Simulation summary

gaseous Ca(allyl) (name: (allyl)calcium) was studied in ωB97M-V//ωB97X-D3(BJ), where its Ca 4s share of the orbital emptied by vertical ionization equals 88 %, its share of the orbital emptied by vertical ionization that lies outside the free atoms' occupied shells equals 7 % and its root-mean-square radius of the orbital emptied by vertical ionization equals 2.3 Å. gaseous Ca(O2CH) (name: (formato)calcium) was studied in ωB97M-V//ωB97X-D3(BJ), where its Ca 4s share of the orbital emptied by vertical ionization equals 83 %, its share of the orbital emptied by vertical ionization that lies outside the free atoms' occupied shells equals 12 % and its root-mean-square radius of the orbital emptied by vertical ionization equals 2.2 Å.